Computed values

compound; symmetry; theory; remark; formation energy [eV/atom]
tetragonal SrMgPdSi2; I-4m2, No. 119; mBEEF; doubtful: it includes the strain energy of another functional's geometry; -0.5
trigonal Hf7ZrC3N5; P3m1, No. 156; HSE06; -; -1.4
monoclinic TaMoS2Se2; P2/m, No. 10; LDA; doubtful: it includes the strain energy of another functional's geometry; -1.0
orthorhombic ThTlAuS3; Cmcm, No. 63; PBEsol; -; -1.1
tetragonal CaBe2N2; I4/mcm, No. 140; PBEsol; -; -1.2
tetragonal Fr2AsOF5; I4mm, No. 107; PBEsol; -; -2.4
monoclinic Hf2Zr2S5Te3; Pm, No. 6; LDA; doubtful: it includes the strain energy of another functional's geometry; -1.4
tetragonal MgSc2Se4; P-42m, No. 111; r²SCAN; -; -1.6
cubic Ti6Ga2C; Fm-3m, No. 225; r²SCAN; doubtful; -0.5
monoclinic Ti3Nb2CN4; C2/m, No. 12; LDA; doubtful: it includes the strain energy of another functional's geometry; -1.7
ZnCdSn2Sb4; I-4; HSE06; -; -0.1
tetragonal Mn4VFeGe2N2; I422, No. 97; PBEsol; doubtful; -0.4